CH$_{3}$ on N(CH$_{3}$)$_{2}$-covered, Al-terminated Al$_{3}$Ta(110) (N(CH$_{3}$)$_{2}$ coverage 3.6 nm⁻²), cell cross-section 1.4 nm^2; r²SCAN+rVV10//rev-vdW-DF2 (remark: the same calculation in rev-vdW-DF2 missed its lab check on clean surfaces); binding energy to the surface (negative if bound) -1.84 eV; ΔΔE_ads vs. clean surface (positive = weaker binding) 0.10 eV
SiH$_{3}$Cl on CH$_{2}$CHCH$_{2}$-covered, Si-terminated NiSi$_{2}$(111) (CH$_{2}$CHCH$_{2}$ coverage 5.2 nm⁻²), cell cross-section 1.15 nm^2; r²SCAN+rVV10//rev-vdW-DF2 (remark: the same calculation in rev-vdW-DF2 missed its lab check on clean surfaces; the surface itself rearranges; the layer has a lower arrangement that the search missed; the search may have missed a lower arrangement of the layer); binding energy to the surface (negative if bound) -0.31 eV; ΔΔE_ads vs. clean surface (positive = weaker binding) -0.01 eV
MoF$_{6}$ on CO-precovered Mo(321) (7.2 CO/nm²), cell cross-section 1.11 nm^2; rev-vdW-DF2 (remark: this method missed its lab check on clean surfaces; the layer rearranges into a higher form than its reference, and a lower one may exist; an adsorbed state may be short-lived); binding energy to the surface (negative if bound) -1.81 eV
AlH3(N(CH3)3) adsorbed on Al-terminated θ-CuAl2(001) precovered with 1.1 hfac per nm², 1.83 nm² cell, hfac: hexafluoroacetylacetonate; r²SCAN+rVV10//rev-vdW-DF2 (remark: the same calculation in rev-vdW-DF2 missed its lab check on clean surfaces); binding energy to the surface (negative if bound) -2.19 eV